Simulation summary

1. the bcc W(110) / δ-Ni2Si(010) junction, listed from the bottom up, matched at 9:2 surface cells, strained by up to 2.1%, each crystal's close-packed rows turned from the last one's by 6°: r2SCAN (remark: an idealized interface) interface interlayer spacing, W below, Ni₂Si above 2.19 Å, closest W–Si contact across the lower W/upper Ni₂Si interface 2.53 Å, closest W–Ni contact across the lower W/upper Ni₂Si interface 2.47 Å